DFT results

Crystal; Method; Minimum film–substrate interatomic distance [Å]
tetragonal ZnSnAs2(100) on a chalcopyrite MgGeP2(001) substrate; r2SCAN+rVV10; 2.31